When a substitutional O dopant complexed with a substitutional O dopant (O_C–O_C) in cubic carbon [Fd-3m] (charge -1, Cs but nearly C2h symmetry, atom: the defect's O with the shorter distance to its nearest C, with 2 C as neighbours) is calculated with DFT-r2SCAN, the angle between two O–C bonds at the central oxygen atom is 128 degrees.